Task: estimate the r2SCAN+D3(BJ) result for the (001) surface of Ba2MgO3 in C2/c (6.2 Å film).
Answer: surface energy σ 0.94 J/m^2

Task: estimate the PBEsol+SOC result for a (110)-oriented surface of CoCuNiTi in P4mm (thickness t = 6.3 Å).
Answer: surface energy σ 2.18 J/m^2

Q: What does PET-MAD-S 1.6 (machine-learned potential) give for a (100)-oriented surface of AlBCu₂S₄ in I4̄ (thickness t = 12.7 Å) (remark: doubtful: the cells may differ in a second way, such as a distortion that only some of them made, so their differences needn't come from the stated change)?
A: The surface energy σ is 1.09 J/m^2.

Task: estimate the PET-OMat-S (machine-learned potential) result for the (010) surface of CsK2Br3 in Immm (6.9 Å film).
Answer: surface energy σ 0.07 J/m^2

Task: estimate the r2SCAN result for a (001)-oriented surface of AsNi₂Sn in Pmmn (thickness t = 19.5 Å).
Answer: surface energy σ 1.09 J/m^2

Q: What does PET-OMat-S (machine-learned potential) give for the (110) surface of NbW4Mo in Amm2 (7.8 Å film)?
A: The surface energy σ is 3.27 J/m^2.

Q: What does HISS+SOC give for a (001)-oriented surface of Bi₃GaO₆ in P2₁/c (thickness t = 8.1 Å) (remark: doubtful: it includes the strain energy of another functional's geometry)?
A: The surface energy σ is -0.06 J/m^2.

Task: estimate the vdW-DF2 result for a (001)-oriented surface of BRh₆Zn₅ in Immm (thickness t = 6.1 Å) (remark: doubtful: it includes the strain energy of another functional's geometry).
Answer: surface energy σ 0.93 J/m^2

Task: estimate the vdW-DF2 result for a (100)-oriented surface of CdS₃Se₂Zn₄ in I4̄m2 (thickness t = 7.8 Å) (remark: doubtful: it includes the strain energy of another functional's geometry).
Answer: surface energy σ 0.39 J/m^2

Q: What does PET-MAD-S 1.6 (machine-learned potential) give for a (010)-oriented surface of MoTa₂Ti in Immm (thickness t = 9.2 Å)?
A: The surface energy σ is 2.61 J/m^2.

Task: estimate the HSE06 result for a (101̄0)-oriented surface of Ru₅W in P6̄2m (thickness t = 4.1 Å) (remark: doubtful: it includes the strain energy of another functional's geometry).
Answer: surface energy σ 3.32 J/m^2

Q: What does LDA give for a (112̄0)-oriented surface of AlInPSb in R3m (thickness t = 8.4 Å) (remark: doubtful: it includes the strain energy of another functional's geometry)?
A: The surface energy σ is 0.46 J/m^2.

Q: What does vdW-DF3-opt2 give for the (110) surface of BaSr4Ca in P4/mmm (13.3 Å film) (remark: doubtful: it includes the strain energy of another functional's geometry)?
A: The surface energy σ is 0.42 J/m^2.

Q: What does LDA give for the (110) surface of Y2PdGe in P21/m (10.0 Å film) (remark: doubtful: it includes the strain energy of another functional's geometry)?
A: The surface energy σ is 1.67 J/m^2.

Q: What does mBEEF give for a (001)-oriented surface of Ba₅P₄ in Cmce (thickness t = 16.7 Å) (remark: doubtful: it includes the strain energy of another functional's geometry)?
A: The surface energy σ is 0.38 J/m^2.

Task: estimate the PBEsol result for a (100)-oriented surface of CHf₂N₂Nb₂ in Imm2 (thickness t = 11.0 Å).
Answer: surface energy σ 1.84 J/m^2

Task: estimate the HSE06 result for the (100) surface of Nb5Bi in Cmmm (6.9 Å film) (remark: doubtful: it includes the strain energy of another functional's geometry).
Answer: surface energy σ 2.01 J/m^2

Q: What does r2SCAN give for the (101) surface of RhPd5 in P4/mmm (10.6 Å film)?
A: The surface energy σ is 1.91 J/m^2.

Q: What does PBEsol give for the (110) surface of MgPt5Zn4 in P4/mmm (8.1 Å film)?
A: The surface energy σ is 1.84 J/m^2.

Q: What does HSE06 give for the (0001) surface of NbNi3 in P63/mmc (6.4 Å film) (remark: doubtful: it includes the strain energy of another functional's geometry)?
A: The surface energy σ is 2.30 J/m^2.

Q: What does SevenNet-l3i5 (machine-learned potential) give for the (100) surface of Nb2O3 in C2/c (8.2 Å film)?
A: The surface energy σ is 1.00 J/m^2.

Q: What does PET-OMat-S (machine-learned potential) give for a (112̄0)-oriented surface of C₂GeInMo₄ in P6̄m2 (thickness t = 4.7 Å)?
A: The surface energy σ is 2.02 J/m^2.

Task: estimate the r2SCAN+rVV10 result for a (311)-oriented surface of fluorite CaF₂ (thickness t = 6.5 Å).
Answer: surface energy σ 1.16 J/m^2
In experiments on CaF2 (fluorite, Fm-3m), the surface energy is 0.45 J/m² (controlled cleavage).

Q: What does r2SCAN give for a (110)-oriented surface of Ni₃Pd in P4/mmm (thickness t = 3.6 Å) (remark: doubtful: it includes the strain energy of another functional's geometry)?
A: The surface energy σ is 2.11 J/m^2.